Compound	Symmetry	Method	Result
Ag2Au4S3	P-3m1	HSE06 hybrid DFT	calculated band gap Eg 2.9 eV
ThNCl	P4/nmm	r²SCAN+D4	volume per atom 19 Å^3/atom